## tetragonal (P42/nmc) ZrO2 with Pr on 6.25% of the cation sites and compensating vacancies on 1.56% of the O sites, stress-free, one quasi-random Zr30Pr2O63 cell
HSE06 on r2SCAN+rVV10 geometries results
remark: not checked against measurements; 4f levels left out
ΔE_HOMO relative to the polar Pca2_1 phase, aligned at the anions: -0.07 eV
E_CBM − E_CBM(polar Pca21 phase), aligned at the anions: 0.63 eV

## cubic carbon in Fd-3m, cubic, Na interstitial at the Lomer dislocation, Burgers vector 1/2⟨110⟩, line along ⟨110⟩, glide plane (001), core structure: 5/7 ring, one defect per 10.1 Å of line
DFT (r2SCAN) results
remark: the crystal between the cell's cores is strongly sheared
shortest interatomic distance from Na in the bulk crystal (charge state +1): 1.73 angstrom
q_Löwdin(Na), bulk, defect charge +1: 0.86 e

## tetragonal rutile tin dioxide, calcium substitutional on tin, charge +1, spin 3/2, about Cs symmetry, nucleus: Sn with 6 O at 1.97 to 2.14 Å, 2.14 Å from the atom with the most spin
DD-PBE0 on HSE06 geometries results
remark: the ground state is unsure
Voronoi atomic spin population ρ: -0.006 electrons

## initially bare 4H-SiC(11-20) slab + 3.7 H nm⁻², removal of one surface atom as SiH(g), periodic surface cell, 1.07 nm² in area
RPBE//r2SCAN+rVV10 results
remark: not checked against measurements; an upper bound
ΔE_removal at the most favorable site found, with any ligands drawn from the surface: 8.15 eV

## gaseous SiF4(PMe3), name: tetrafluoro(trimethylphosphine)silicon
binary-encounter-Bethe (BEB) theory on G0W0 levels//ωB97X-D3(BJ) results
remark: not checked against measurements
total ionisation cross section σ_ion for 12 eV electrons: 0.182 Å²
total ionisation cross section σ_ion for 15 eV electrons: 0.843 Å²
total ionisation cross section σ_ion for 20 eV electrons: 4.32 Å²
total ionisation cross section σ_ion for 30 eV electrons: 10.6 Å²
total ionisation cross section σ_ion for 50 eV electrons: 16.5 Å²
total ionisation cross section σ_ion for 70 eV electrons: 18.5 Å²

## ligand redistribution NiCl2(g) + SiH(CH3)3(g) → NiHCl(g) + SiCl(CH3)3(g)
ωB97M-V//ωB97X-D3(BJ) results
remark: not checked against measurements
enthalpy of reaction at 298 K: 25.7 kJ/mol
Gibbs free energy of reaction at 100 °C and 1 bar: 19.7 kJ/mol
Gibbs free energy of reaction at 200 °C and 1 bar: 17.4 kJ/mol
Gibbs free energy of reaction at 300 °C and 1 bar: 15.0 kJ/mol
Gibbs free energy of reaction at 400 °C and 1 bar: 12.5 kJ/mol

## ZB gallium arsenide, defect pair of a gallium-on-arsenic antisite defect and an interstitial hydrogen atom, net charge -1 e
DFT (r2SCAN) results
remark: such values missed their lab check, which had only other elements; one k-point can split like atoms by about 0.3 eV
Ga 2p XPS binding energy shift from the pristine host (initial-state approximation, one atom 0.8 Å away from the defect center): -1.87 eV
Ga 2p XPS binding energy shift from the pristine host (initial-state approximation, one atom 2.3 Å away from the defect center): -0.39 eV
Ga 2p XPS binding energy shift from the pristine host (initial-state approximation, one atom 2.4 Å away from the defect center): -0.93 eV
initial-state contribution to the Ga 2p XPS binding-energy shift from the pristine crystal, averaged over 2 atoms 2.8 Å from the defect centre: -0.91 eV
initial-state contribution to the Ga 2p XPS binding-energy shift from the pristine crystal, averaged over 2 atoms 4.2 Å from the defect centre: -0.15 eV

## diffusion of the Si self-interstitial along the coincidence interface of Si-terminated NiSi2(111) with N-terminated TiN(111), coincidence-site match of 7:12 surface cells, θ = 10.9°, TiN strain -2.8%, -2.8%
DFT-PBEsol results
remark: the same calculation in r2SCAN missed its lab check; an idealized interface; the defect's lowest form includes an antisite, and might come apart
E_segr vs the same defect in bulk NiSi2 (<0 = bound): -4.06 eV